Compound  Space group  Theory  Remark  Mixing enthalpy with respect to Cm CsK₃Se₆ and Cm CsK₃S₆ [meV per atom]
CsK3Se5S  P1  GGA-PBE  doubtful: it includes the strain energy of another functional's geometry  1.609
ordered Cs₀.₅K₁.₅SeS₂  Cm, #8  HSE  doubtful: it includes the strain energy of another functional's geometry  8.288
ordered Cs₀.₅K₁.₅Se₀.₅S₂.₅  Cm, #8  HSE  doubtful: it includes the strain energy of another functional's geometry  3.707